Compound; Space group; Case; Theory; Average transverse strain [%]
ordered Hf0.2Zr0.8Se2; P-3m1; +3% uniaxial strain parallel to [11-20]; r2SCAN+rVV10; -0.609